When iron oxide (Fe₂O₃) (No. 167) is calculated with GGA-PBEsol, the net spin moment is 0.6 Bohr magnetons per atom. Measurements on Fe2O3 (R-3c) find a saturation moment per atom of 0.002 μB (α (hematite), in a saturating field, along perpendicular to [111], weak ferromagnetic moment of canted antiferromagnet).

When the (100) intermetallic Fe₂Ni₃ surface (No. 12) (7.1 Å slab) is calculated with DFT-LDA, the net spin moment is 1.5 Bohr magnetons per atom.